According to r2SCAN+rVV10, SiF₄ on the hydroxylated (1̄11) facet of monoclinic-phase HfO₂ bearing both terminal (2.3 nm⁻²) and bridging (2.3 nm⁻²) OH (coverage 0.76 × 10¹⁴ cm⁻², molecular state) has a minimum F-Hf distance between adsorbate F and surface Hf of 2.16 Å, a minimum Si-O distance between adsorbate Si and surface O of 1.79 Å, a shortest H···F hydrogen-bond distance (surface O-H donor) of 1.63 Å and a largest Si-F bond length change, adsorbed minus free molecule of 0.232 Å.